Formula; Space group; Case; Functional; ⟨dNN⟩ [Å]; Distance between the top and bottom atomic planes of the slab [Å]; Shortest nearest-neighbor distance [Å]
BeHgZn3Te5; Imm2; (100) surface, 6.4 Å film; r2SCAN; 2.580; 4.982; 2.395
GaPt₃Sc₄(112̄0) surface; R3̄m; 6.9 Å thick film; r2SCAN; 2.741; 5.084; 2.606
CuAu₂(010) surface; Pnma; 4.0 Å thick film; PBEsol; 2.605; 2.094; 2.566
LaK₃F₆(010) surface; C2/m; 6.7 Å thick film; HSE06; 2.390; 5.535; 2.235